DFT results

Mo6AlNb [No. 123], +1.5% biaxial strain parallel to (001) | r²SCAN | average volume per atom: 16 Å³ per atom
Ta5MgO12 [No. 5] | r²SCAN | average volume per atom: 13 Å³ per atom
In2Sb2Al3As7 [No. 160] | r²SCAN | ΔHf: -0.2 eV per atom
Pt2Co [No. 141], FM ordering | optPBE-vdW | N(E) within ~0.4 eV of EF: 1.212 states/eV per atom | spin polarization near EF: -45.52 % | largest atomic spin magnetic moment: 1.908 μ_B
MnRaTeO6 [No. 149], pressure: 4 GPa | GGA-PBEsol | magnetic moment: 0.3 μ_B/atom
ZnCaSeTe [No. 160] | GGA-PBEsol | minimum optical phonon frequency ω_min at the Γ point (imaginary modes negative): 21.69 1/cm
CdPb4S5 [No. 79] | WC (remark: doubtful: it includes the strain energy of another functional's geometry) | ΔHf: -0.5 eV per atom
TaHgAgLiTe4 [No. 16] | HSE06 | calculated energy gap: 0.0 eV
AuZrMg [No. 129] | HISS | N(E) within ~0.2 eV of EF: 0.234 states/eV per atom
Al5InSb6 [No. 6], -1% biaxial strain parallel to (001) | HSE06@PBE | calculated energy gap: 1.6 eV
In4B3P7 [No. 44] | r2SCAN+rVV10 | hole eff. mass (directional harmonic avg.): 0.206 mₑ
Hf2GeSiO8 [No. 115], +1.5% biaxial strain parallel to (001) | GGA-PBEsol (remark: without LO-TO splitting) | highest Γ-point phonon frequency: 838 1/cm
C6H4BrNO [No. 14], pressure: 2 GPa | SCAN0 | calculated energy gap: 5.0 eV
CoRu7W2 [No. 156], [1-100]–[0001] shear strain: +4.5% | GGA-PBEsol | average nearest-neighbor distance ⟨dNN⟩: 2.576 Å | distance from ruthenium to the closest atom in its first coordination shell: 2.504 Å | distance from Ru to its farthest first-shell neighbor: 2.809 Å
ScGaBr6 [Fm-3m] | GGA-PBEsol | average volume per atom: 34 Å³ per atom
cubic PbCsF3 [No. 221] | LDA (VWN) | calculated direct band gap: 2.626 eV